1. clean TiN(100) vs. a-SiO2 with 4.1 OH/nm², initial uptake of (1-ethyl-1,4-cyclohexadiene)(ethylbenzene)ruthenium after the inhibitor acetylacetone (enol) (100 Pa; a full layer wherever it stays), gas-phase precursor at a pressure of 10 Pa: transition-state theory on optB88-vdW//r2SCAN+rVV10 (no better than guessing on published processes) (remark: r2SCAN+rVV10 missed its lab check on sticking probabilities; first steps on ideal surfaces, not a film's selectivity; one patch of a glass that a learned potential made; the limits are for a further step that takes 1 s or no time; the reference surface relaxed to a lower form; the slab has a lower form; this approach missed its lab check on selectivity; uptake on SiO2 is rough; uptake on TiN(100) may be too low) lower limit of log10 of the uptake rate on TiN(100) over that on SiO2 (250 °C) -47.7, lower limit of log10 of the uptake rate on TiN(100) over that on SiO2 (350 °C) -40.8, upper limit of log10 of the uptake rate on TiN(100) over that on SiO2 (250 °C) -43.1, upper limit of log10 of the uptake rate on TiN(100) over that on SiO2 (350 °C) -35.0
2. wurtzite GaN with B on 4.17% of the cation sites, (0001) film at +1% biaxial strain, one quasi-random Ga46B2N48 cell, single domain: r2SCAN (remark: not checked against measurements) elastic constant C11 351 GPa, elastic constant C12 118 GPa, elastic constant C13 92 GPa, elastic constant C33 389 GPa, elastic constant C44 102 GPa
3. H2PO4⁻-assisted hydrolysis of the Si–O bond in Si(OSiH3)F2-OSiH3 (SiO2 cluster model) in aqueous solution, 1 M etchant, 3 more waters treated explicitly, associative channel: ωB97M-V/SMD//B3LYP-D4 (remark: this method missed its lab check) gas-phase electronic part of the Gibbs energy barrier at 25 °C -94.5 kJ/mol, continuum solvation part of the Gibbs energy barrier at 25 °C 69.6 kJ/mol, zero-point part of the Gibbs energy barrier at 25 °C 7.3 kJ/mol, thermal enthalpy part of the Gibbs energy barrier at 25 °C -0.7 kJ/mol, entropic (-TΔS) part of the Gibbs energy barrier at 25 °C 59.2 kJ/mol
4. amorphous TiO2 film surface with an areal OH density of 4.1/nm², (dimethylamino)trimethylsilane adsorbed, cell footprint 1.46 nm², gas pressure set to 10 Pa: transition-state theory on rev-vdW-DF2//r2SCAN+rVV10 (remark: not checked against measurements; one patch of a glass that a learned potential made) log10 of the equilibrium fractional coverage by the intact molecule, ignoring reactions (250 °C) -6.6
5. gaseous Zr(SH)2, name: bis(sulfanyl)zirconium: r2SCAN-D4//ωB97X-D3(BJ) (remark: not checked against measurements) anion vertical detachment energy 1.37 eV
6. clean (110) facet of Mo, reaction MoO2Br2 → MoO2Br* + Br* at a full inhibitor layer of bis(dimethylamino)dimethylsilane (bound by SiMe2(NMe2)2 → SiC6H17N2* + ½ H2; 2.0 per nm²), less one molecule per cell,, in-plane cell area 1.54 nm²: rev-vdW-DF2//r2SCAN+rVV10 (remark: not checked against measurements; an unconfirmed saddle) transition-state energy (relative to the separated reactants) -5.04 eV, activation barrier (from the adsorbed state) 0.39 eV
7. amorphous Al2O3 with 7.2 OH per square nanometre, following O-H* + WCl5 → O-WCl4* + HCl, reaction WCl4* + H2 → WHCl3* + HCl, cell footprint 1.11 nm², gas pressure set to 10 Pa: transition-state theory on ωB97M-V//r2SCAN+rVV10 (remark: not checked against measurements; one patch of a glass that a learned potential made; the precursor's own reaction is doubtful; the slab has a lower form) Arrhenius activation energy of the reaction from the adsorbed state (250 °C) 1.20 eV, log10 of the rate constant of the reaction from the adsorbed state in s⁻¹ (250 °C) 0.2, log10 of the reverse rate constant in s⁻¹ (250 °C) 5.0, Arrhenius activation energy of desorption of the gaseous product (250 °C) 0.36 eV, log10 of the rate constant of desorption of the gaseous product in s⁻¹ (250 °C) 11.8, log10 of the reaction probability per collision (250 °C) -14.2
8. hydrogen-occupied oxygen vacancy (one H) in a-In-Ga-Zn-O, metal atomic ratio In:Ga:Zn = 3:2:1, q = +1, H–In = 1.80 and 2.36 Å, nearest O at 2.77 Å from H: r2SCAN (remark: a learned potential made the glass; this method's wavenumbers just missed their lab check) highest harmonic wavenumber of H 1494 cm-1, Bader charge of H -0.42 e
9. PdPb2 (I4/mcm), r2SCAN structure: LAK + Boltzmann transport with a constant mean free path (remark: the same calculation in r2SCAN missed its lab check; a component's sign depends on the scattering that is assumed) ordinary weak-field Hall coefficient at 295 K (negative if electron-like) (field along a) -1.13 ×10⁻¹⁰ m³/C, ordinary weak-field Hall coefficient at 295 K (negative if electron-like) (field along c) -2.30 ×10⁻¹⁰ m³/C, ordinary weak-field Hall coefficient at 295 K (negative if electron-like) (averaged over directions) -1.52 ×10⁻¹⁰ m³/C
10. aqueous cleavage of the Si-O bond of Si-OH at a corner of the cube Si8O12, whose other corners bear H (a cluster model of SiO2) by HF2⁻, 1 M etchant, 3 more waters treated explicitly, associative channel: ωB97M-V/SMD//B3LYP-D4 (remark: this method missed its lab check) Gibbs energy of the reactant complex relative to the separated reactants (25 °C) 16.4 kJ/mol, Gibbs energy of the intermediate relative to the separated reactants (adduct, 25 °C) 2.3 kJ/mol, Gibbs energy of the second transition state relative to the separated reactants (Si-O breaks, 25 °C) 54.1 kJ/mol, Gibbs energy of the product complex relative to the separated reactants (25 °C) -32.8 kJ/mol
11. reaction Ru(C6H6)(tmm)(g) + 2 N2H4(g) → Ru(s) + C6H6(g) + 4 HCN(g) + 5 H2(g), tmm: trimethylenemethane: CCSD(T) with measured sublimation enthalpies reaction enthalpy at 298 K 1.37 eV
12. an isolated pair of neutral C and Bi atoms, lowest electronic state found, head-on collision, by centre-of-mass energy: scalar-relativistic r2SCAN (remark: not checked against measurements; lacks spin-orbit coupling, which matters here) distance of closest approach (at 1 eV) 1.561 Å, distance of closest approach (at 3 eV) 1.499 Å, distance of closest approach (at 10 eV) 1.363 Å, distance of closest approach (at 30 eV) 1.171 Å, distance of closest approach (at 100 eV) 0.914 Å